First-principles data

tetragonal BiCaO<sub>2</sub>I (I4mm) was studied in rMGGAC, where its median photon energy of the optical transitions equals 6.998 eV.
cubic SnSe<sub>2</sub> (tin diselenide) (Fd-3m) was studied in DFT-LDA, where its median photon energy of the optical transitions equals 3.831 eV and its density of electronic states g(E) within roughly 0.4 eV on either side of the Fermi level equals 0.339 states/eV per atom.